Simulation summary

When the reaction Ru(EtCp)2 → C14H17Ru* + H* (by C-H scission, on the surface's metal atoms; Ru(EtCp)2 = bis(ethylcyclopentadienyl)ruthenium) at a full inhibitor layer of pentanenitrile (bound by BuCN → C5H8N* + ½ H2; 2.8 per nm²), less one molecule per cell, on bare TiN(100) (1.78 nm² cell) is calculated with optB88-vdW//r2SCAN+rVV10 (remark: not checked against measurements; its electronic state is in doubt; other bonds change too), the reaction energy with the products still adsorbed, referenced to the separated reactants is -0.04 eV. We ran HSE06-D3(BJ)//r2SCAN+rVV10 on the reaction F* + MoOCl4 → MoOFCl4* (bound by one of its O in the place of that F) on amorphous SiO₂ with a surface F density of 4.1 nm⁻² (in-plane cell area 1.45 nm²) (remark: not checked against measurements; one patch of a glass that a learned potential made; the slab has a lower form) and found that its reaction energy with the products still adsorbed, referenced to the separated reactants is 0.18 eV. When the reaction ZnEt2 → ZnEt* + Et* (ZnEt2 = diethylzinc) at a full inhibitor layer of butanethiol (bound by BuSH → C4H9S* + ½ H2; 5.9 per nm²) on bare Mo(110) slab (in-plane cell area 1.54 nm²) is calculated with rev-vdW-DF2//r2SCAN+rVV10 (remark: not checked against measurements; the inhibitors move aside, over an unknown barrier), the reaction energy with the products still adsorbed, referenced to the separated reactants is 0.67 eV. When the reaction O-H* + Y(MeCp)3 → O-Y(MeCp)2* + MeCpH (Y(MeCp)3 = tris(methylcyclopentadienyl)yttrium) at a full inhibitor layer of butanethiol (bound by BuSH + OH* → C4H9S* + H2O; 3.3 per nm²) on amorphous HfO₂ with 6.7×10¹⁴ OH/cm² (in-plane cell area 1.19 nm²) is calculated with r2SCAN+rVV10 (remark: not checked against measurements; a surface atom is drawn up, over an unknown barrier; one patch of a glass that a learned potential made; the separated products may be too high), the ΔE_rxn (separated reactants → separated products) is 0.27 eV. We ran ωB97M-V//r2SCAN+rVV10 on the reaction F* + Hf(MeCp)2Me(OMe) → Me* + Hf(MeCp)2F(OMe) (Hf(MeCp)2Me(OMe) = methoxo(methyl)bis(methylcyclopentadienyl)hafnium) on amorphous Al₂O₃ with a surface F density of 7.2 nm⁻² (in-plane cell area 2.22 nm²) (remark: not checked against measurements; one patch of a glass that a learned potential made; the slab has a lower form) and found that its reaction energy with the products still adsorbed, referenced to the separated reactants is -1.30 eV. We ran rev-vdW-DF2//r2SCAN+rVV10 on the reaction SiH3(NSi2H6) → SiH2(NSi2H6)* + H* at a full inhibitor layer of aniline (bound by aniline → C6H6N* + ½ H2; 2.7 per nm²) on bare W(110) slab (in-plane cell area 1.48 nm²) (remark: not checked against measurements; the inhibitors move aside, over an unknown barrier) and found that its reaction energy with the products still adsorbed, referenced to the separated reactants is -2.15 eV. When the reaction [C5H14NSi]* + Cu(hfac)2 → hfac* + [C5H14NSi]Cu(hfac)* (Cu(hfac)2 = bis(hexafluoroacetylacetonato)copper) at a full inhibitor layer of (dimethylamino)trimethylsilane (bound by SiMe3(NMe2) → SiC5H14N* + ½ H2; 1.9 per nm²) on bare Ru(0001) (1.57 nm² cell) is calculated with rev-vdW-DF2//r2SCAN+rVV10 (remark: not checked against measurements), the reaction energy with the products still adsorbed, referenced to the separated reactants is -1.31 eV. We ran r2SCAN+rVV10 on the reaction O-H* + Ru(tmm)(CO)3 → O-Ru(CO)3(tmm·H)* (Ru(tmm)(CO)3 = tricarbonyl(trimethylenemethane)ruthenium) at a full inhibitor layer of aniline (bound by aniline + OH* → C6H6N* + H2O; 4.3 per nm²), less one molecule per cell, on amorphous InGaZnO₄ with 6.9×10¹⁴ OH/cm² (in-plane cell area 1.16 nm²) (remark: not checked against measurements; one patch of a glass that a learned potential made; other bonds change too; the slab has a lower form) and found that its reaction energy with the products still adsorbed, referenced to the separated reactants is 0.28 eV. When the reaction HfCp(NMe2)3 → Hf(C5H5)(NMe2)2* + NMe2* (HfCp(NMe2)3 = (cyclopentadienyl)tris(dimethylamido)hafnium) at a full inhibitor layer of thiophene (bound by thiophene → C4H3S* + ½ H2; 4.7 per nm²), less one molecule per cell, on bare Cu(111) slab (in-plane cell area 1.48 nm²) is calculated with r2SCAN+rVV10 (remark: not checked against measurements; a surface atom is drawn up, over an unknown barrier; the inhibitors move aside, over an unknown barrier), the reaction energy with the products still adsorbed, referenced to the separated reactants is 1.06 eV. We ran optB88-vdW//r2SCAN+rVV10 on the reaction Si-H* + MoF6 → Si-MoF5* + HF on H-terminated 4H-SiC(0001) (one H per surface Si atom) (in-plane cell area 0.98 nm²) (remark: not checked against measurements; on the hexagonally stacked one of this polytype's two terraces) and found that its reaction energy with the products still adsorbed, referenced to the separated reactants is 1.45 eV, its ΔE_rxn (separated reactants → separated products) is 1.67 eV and its byproduct desorption energy, E_des is 0.22 eV. We ran rev-vdW-DF2//r2SCAN+rVV10 on the reaction Si-H* + PH2(tBu) → Si-PH(tBu)* + H2 (PH2(tBu) = (tert-butyl)phosphine) on Si₀.₅Ge₀.₅(100)(2×1) at 1 ML H coverage (one H on each dimer atom) (in-plane cell area 1.22 nm²) (remark: not checked against measurements; one random arrangement of the alloy) and found that its ΔE_rxn (separated reactants → separated products) is -0.41 eV. We ran r2SCAN+rVV10 on the reaction O-H* + Ru(EtCp)2 → O-Ru(EtCp)* + EtCpH (Ru(EtCp)2 = bis(ethylcyclopentadienyl)ruthenium) at a full inhibitor layer of ethanol (bound by EtOH + OH* → C2H5O* + H2O; 3.4 per nm²), less one molecule per cell, on amorphous MoO₃ with an OH density of 4.1 nm⁻², as a model of native Mo oxide (in-plane cell area 1.46 nm²) (remark: not checked against measurements; a structure isn't fully relaxed; one patch of a glass that a learned potential made) and found that its ΔE_rxn (separated reactants → separated products) is 0.65 eV. When the reaction O-H* + Ru(EtCp)(dmpd) → O-Ru(EtCp)* + Hdmpd (Ru(EtCp)(dmpd) = (2,4-dimethylpentadienyl)(ethylcyclopentadienyl)ruthenium) on hydroxylated m-ZrO₂(1̄11) with 4.5 bridging OH/nm² (in-plane cell area 1.33 nm²) is calculated with HSE06-D3(BJ)//r2SCAN+rVV10 (remark: not checked against measurements), the reaction energy with the products still adsorbed, referenced to the separated reactants is -0.54 eV, the ΔE_rxn (separated reactants → separated products) is 0.18 eV and the byproduct desorption energy, E_des is 0.72 eV. We ran r2SCAN+rVV10 on the reaction [C2H5O]* + MoCl5 → Cl* + [C2H5O]MoCl4 at a full inhibitor layer of ethanol (bound by EtOH → C2H5O* + H*; 5.1 per nm²) on bare C54-TiSi2(001) (1.57 nm² cell) (remark: not checked against measurements; the slab has a lower form) and found that its reaction energy with the products still adsorbed, referenced to the separated reactants is -1.53 eV. When the reaction N-H* + HfCp(NMe2)3 → N-Hf(C5H5)(NMe2)2* + HNMe2 (HfCp(NMe2)3 = (cyclopentadienyl)tris(dimethylamido)hafnium) on 2×1 reconstruction of Si(100) with one NH₂ and one H coadsorbed on each dimer and NH₂ at the same end of every dimer in a row (in-plane cell area 1.18 nm²) is calculated with ωB97M-V//r2SCAN+rVV10 (remark: not checked against measurements), the reaction energy with the products still adsorbed, referenced to the separated reactants is -1.03 eV, the ΔE_rxn (separated reactants → separated products) is -0.77 eV and the byproduct desorption energy, E_des is 0.26 eV. We ran r2SCAN+rVV10 on the reaction O-H* + Mo(C6H6)2 → O-Mo(C6H6)(C6H6·H)* on native cobalt oxide, modelled as wurtzite CoO(0001) with 5.7 bridging OH/nm² (in-plane cell area 1.40 nm²) (remark: not checked against measurements; a structure isn't fully relaxed) and found that its reaction energy to the adsorbed products relative to the separated reactants (annealed surface) is -0.29 eV. We ran r2SCAN+rVV10 on the reaction O-H* + Ru(EtCp)2 → O-Ru(EtCp)* + EtCpH (Ru(EtCp)2 = bis(ethylcyclopentadienyl)ruthenium) at a full inhibitor layer of pyridine (bound by pyridine → pyridine*; 1.9 per nm²) on disordered RuO2 layer on Ru(0001), with 3.8 OH per nm² (a model of ruthenium's native oxide) (1.57 nm² cell) (remark: not checked against measurements; one patch of a glass that a learned potential made; the reference layer relaxed to a lower form) and found that its reaction energy with the products still adsorbed, referenced to the separated reactants is 0.12 eV. We ran rev-vdW-DF2//r2SCAN+rVV10 on the reaction Ir(MeCp)(chd) → Ir(MeCp)* + chd (Ir(MeCp)(chd) = (1,3-cyclohexadiene)(methylcyclopentadienyl)iridium) on amorphous Si₃N₄ with 4.3×10¹⁴ cm⁻² NH₂ and 4.3×10¹⁴ cm⁻² NH (in-plane cell area 1.16 nm²) (remark: not checked against measurements; its edge-sharing tetrahedra may be unusually reactive; one patch of a glass that a learned potential made; the slab has a lower form) and found that its reaction energy with the products still adsorbed, referenced to the separated reactants is 1.67 eV, its ΔE_rxn (separated reactants → separated products) is 2.00 eV and its byproduct desorption energy, E_des is 0.33 eV. When the reaction MoCl5 → MoCl5* (between the inhibitors) at a full inhibitor layer of butanal (bound by butanal → C4H7O* + ½ H2; 6.1 per nm²), less one molecule per cell, on bare Co(0001) slab (in-plane cell area 1.47 nm²) is calculated with r2SCAN+rVV10 (remark: not checked against measurements; the inhibitors move aside, over an unknown barrier; the reference layer relaxed to a lower form), the reaction energy with the products still adsorbed, referenced to the separated reactants is -2.10 eV.